First-principles data

Within PBEsol+SOC, GaAg3Ca (space group I4mm) is found to have a theoretical band gap of 0.0 eV.
Within PET-OMat-S (machine-learned potential), BiTlSe2 (space group R3m) is found to have a formation energy of -0.4 eV/atom.
Within HISS, Ag6In (space group C2/m) is found to have a density of states within about 0.4 eV of the Fermi level of 0.231 states/eV per atom.
SnGa2In (space group P4/mmm) was studied in HSE06 (remark: without LO-TO splitting), where its highest zone-center phonon equals 125 cm-1.
Within PBEsol, In2PAs (space group R3m) (+3% biaxial strain in the (0001) plane, other dimensions held) (remark: doubtful: the gap is so narrow that the bands may be crossed or inverted) is found to have a theoretical band gap of 0.0 eV.
Within rSCAN, Nb4C3N (space group P4/mmm) (remark: doubtful: it includes the strain energy of another functional's geometry) is found to have a formation energy of -0.8 eV/atom.
Within PBEsol, La2Zn2GeIn (space group Amm2) is found to have a density of states within about 0.4 eV of the Fermi level of 0.660 states/eV per atom and a highest zone-centre vibration of the computed cell of 207.7 cm⁻¹.
Within PBEsol, Sn4SeTe3 (space group Pmmm) (remark: without LO-TO splitting) is found to have a highest zone-center phonon of 123 cm-1.
Within PBEsol, KLiSe (space group P-6m2) is found to have a lattice constant a of 4.321 Å, a lattice constant c of 4.712 Å, a density of 2.724 g/cm³ and a mean distance to the nearest neighbour of 2.807 Å.
Within PET-OMAD-S+D3(BJ) (machine-learned potential), Mg3Zn2Te5 (space group I-4m2) is found to have a lowest optical phonon at the zone centre (negative if imaginary) of 30.44 cm⁻¹.
Within PBEsol, Ti4N (space group Cmmm) is found to have a formation energy of -0.8 eV/atom.
Cd4Br3Cl5 (space group Pm) was studied in HISS, where its theoretical band gap equals 4.8 eV.
GaAlAsSb (space group P3m1) was studied in PBEsol, where its elastic constant C44 equals 26.86 GPa, its Poisson's ratio (Hill average) equals 0.268, its Vickers hardness (empirical estimate) equals 4.942 GPa, its longitudinal speed of sound in a polycrystal equals 4.666 km/s, its transverse speed of sound in a polycrystal equals 2.629 km/s and its elastic Debye temperature equals 295.0 K.
Sr4SiGeO8 (space group F222) was studied in HSE06, where its lattice constant a equals 6.502 Å, its lattice constant b equals 10.36 Å, its lattice constant c equals 12.98 Å, its density equals 4.402 g/cm³, its mean distance to the nearest neighbour equals 1.924 Å and its shortest distance from O to its first shell of neighbours equals 1.648 Å.
Sn3Si7 (space group I-4m2) was studied in PBEsol, where its volume equals 24 Å³/atom.
Within LDA, orthorhombic NiMo2B2 is found to have a density of states within about 0.2 eV of the Fermi level of 0.377 states/eV per atom.